formula; space group; system; method; remark; result; measured
WTeMo2O12; Cm; -1% biaxial strain in the (001) plane; GLLB-SC; -; computed min. direct gap 2.470 eV; -
SiC (carborundum); P3m1; -; SevenNet-l3i5 (machine-learned potential); doubtful: it includes the strain energy of another functional's geometry; E_f 0.5 eV atom⁻¹; SiC (phase not stated): formation enthalpy -66.2 kJ/mol, or -0.343 eV/atom (298 K)
TaMoSe4; P-3m1; +0.75% biaxial strain in the (0001) plane; PBE+D3(BJ); doubtful; density of electronic states g(E) within roughly 0.4 eV on either side of the Fermi level 0.351 states/eV per atom; -
Li8PbO6; R-3; -; TPSS; doubtful: it includes the strain energy of another functional's geometry; E_f -1.7 eV atom⁻¹; -
ordered Si0.5Ge0.25Sn0.25; P-4m2; -; GGA-PBEsol; doubtful: the gap is so narrow that the bands may be crossed or inverted; computed VBM–CBM gap 0.1 eV; -
Li3Ag; Fm-3m; -; LDA; -; min. optical phonon freq. at Γ (imag. as negative) 185.5 cm-1; -
YPbPS; P4/mmm; -3% biaxial strain in the (001) plane; GGA-PBE; doubtful; density of electronic states g(E) within roughly 0.2 eV on either side of the Fermi level 0.043 states/eV per atom; -
Ru4SiGe; P-6m2; -; GGA-PBEsol; -; "density of electronic states g(E) within roughly 0.2 eV on either side of the Fermi level 1.322 states/eV per atom; electron spin polarization in an energy window around EF -22.12 %; maximum site-projected spin moment 0.427 Bohr magnetons"; -
WC-type niobium(III) nitride; -; -; SCAN; doubtful: it includes the strain energy of another functional's geometry; E_f -1.3 eV atom⁻¹; NbN (phase not stated): formation enthalpy -59 kcal/mol (298 K)
GeTiO4; P312; (0001) biaxial strain, ε∥ = +1%, ε⊥ = 0; r²SCAN; doubtful; orientationally averaged effective hole mass (harmonic average) 2.523 mₑ; -
InGaO3; R32; -0.5% biaxial strain in the (0001) plane; GGA-PBEsol; -; electron effective mass m* 0.18 mₑ; -
ordered Sn0.75Ge0.25O2; Cmmm; -; HSE06@PBE; -; computed VBM–CBM gap 2.3 eV; -